Calculated properties

monoclinic CsRbAg<sub>6</sub>TeS<sub>3</sub> (Cm) by PBEsol => volume per atom 31 Å³/atom
orthorhombic Au<sub>2</sub>In<sub>2</sub>Bi (Cmc2<sub>1</sub>) by N12 (remark: doubtful: it includes the strain energy of another functional's geometry) => heat of formation -0.1 eV per atom
tetragonal Ru<sub>4</sub>Co<sub>3</sub>NiAl<sub>8</sub> (I4/mmm) by AM05 (remark: doubtful: it includes the strain energy of another functional's geometry) => ΔE<sub>mix</sub> vs. P4/mmm RuCoAl<sub>2</sub> and P4/mmm RuNiAl<sub>2</sub> -5.005 meV atom⁻¹
monoclinic Hf<sub>4</sub>NbC<sub>5</sub> (C2/m), Zr dopant on a Hf site (Zr<sub>Hf</sub>) (site 1 of 2), site fraction 1/12 by r2SCAN => near-Fermi-level density of states (DOS, window half-width ≈ 0.4 eV) 0.196 states/eV per atom
tetragonal LaNiSb<sub>2</sub> (P4/nmm), neutral Sb antisite on the Ni site (Sb<sub>Ni</sub>), pure-element reservoirs, 32-atom supercell by BEEF-vdW (remark: doubtful: it includes the strain energy of another functional's geometry) => formation energy 2.1 eV
Cr2Pd9Sb (P4/mmm) by PBEsol+DMFT => largest long-lived d-shell local moment in the paramagnetic state 4.290 μB, max. d-shell μ<sub>inst</sub> 4.385 μB
monoclinic Rb<sub>2</sub>H<sub>2</sub>Te (C2/c), (010) surface, 5.9 Å thick film by PBEsol => computed smallest direct gap 2.246 eV
triclinic Cs<sub>2</sub>PSe<sub>5</sub> (P-1), neutral vacancy on the Cs sublattice (V<sub>Cs</sub>) (8-fold site), supercell of 32 atoms by r2SCAN => mean outward NN displacement Δr around the defect 0.077 Å, displacement d<sub>max</sub> of the most displaced host atom 0.383 Å
tetragonal Mn<sub>2</sub>Pd<sub>3</sub> (I4/mmm), (101) surface, 9.0 Å thick film by PBEsol (remark: not the ground state) => near-Fermi-level density of states (DOS, window half-width ≈ 0.2 eV) 0.497 states/eV per atom, spin polarization around the Fermi energy -15.75 %, largest on-site spin moment 4.185 μB
GdNi2 (Fd-3m), La substituting for Gd, 1 in 8 by PBEsol => substitution energy 0.3 eV
monoclinic CuAg<sub>3</sub>Cd<sub>2</sub>I<sub>8</sub> (C2) by HSE06 (remark: doubtful: two programs disagree under PBEsol) => orientationally averaged effective hole mass (harmonic average) 0.676 m₀
hexagonal Ta<sub>2</sub>WMoS<sub>8</sub> (P-6m2) by r2SCAN => near-Fermi-level density of states (DOS, window half-width ≈ 0.4 eV) 0.326 states/eV per atom